Computed values

BiRhTeO6 (space group P-31c), n-type carriers by HSE06 + SOC -> Seebeck coefficient (1e+18 cm⁻³ doping, 900 K) -714 uV/K, Seebeck coefficient (1e+19 cm⁻³ doping, 900 K) -516 uV/K, Seebeck coefficient (1e+20 cm⁻³ doping, 900 K) -319 uV/K, Seebeck coefficient (1e+21 cm⁻³ doping, 900 K) -129 uV/K
PtSeS (space group P3m1), electrons by HSE06 + SOC -> maximum power factor divided by relaxation time at room temperature with a Seebeck coefficient magnitude of at least 100 μV/K 33 ×10¹⁰ W/(m K² s)
Ba2SiSe4 (space group P21/m), at a temperature of 300 K by r2SCAN+rVV10 -> 50% quantile of the κ_L-weighted phonon frequency distribution for a 100 nm grain size 34 cm^-1, 90% quantile of the κ_L-weighted phonon frequency distribution for a 100 nm grain size 115 cm^-1
Ca2ZnSbP (space group P21/m) by HSE06 -> ε_∞ 9.00, RI 3.00, birefringence 0.449, sub-bandgap reflectance 0.250, electronic part of the polarisability (α_el) 22.8 Å³ per formula unit
Ba3GaS4Br (space group Pnma) by r2SCAN+rVV10 -> average on-site force constant of Ba 65 N/m, average on-site force constant of Ga 209 N/m, average on-site force constant of S 103 N/m, average on-site force constant of Br 46 N/m
wurtzite-derived CdGeN2 by r²SCAN -> constant-volume specific heat capacity at 298 K 0.345 kJ/(kg K)
NiTi2O2(PO4)2 (space group P21/c) by r2SCAN+U (remark: without LO-TO splitting) -> maximum zone-center phonon frequency (no LO-TO splitting) 1146 cm^-1
ScTiSbO6 (space group P-31c) by r²SCAN -> average on-site force constant of Sc 178 N/m, average on-site force constant of Ti 327 N/m, average on-site force constant of Sb 590 N/m, average on-site force constant of O 220 N/m